Simulation summary

rhombohedral ordered GaP₀.₅As₀.₂₅Sb₀.₂₅ in R3m
functional: GGA-PBE
length of lattice vector a: 4.063 angstrom
unit-cell edge length c: 39.87 angstrom